{"formula": "GaAlIn3Y3N8", "sg": "Cm", "xc": "revPBE", "remark": "doubtful: it includes the strain energy of another functional's geometry", "energy relative to the composition-weighted average of Y3In3Al2N8 and Y3In3Ga2N8 in their Cm forms [meV/atom]": -2.041}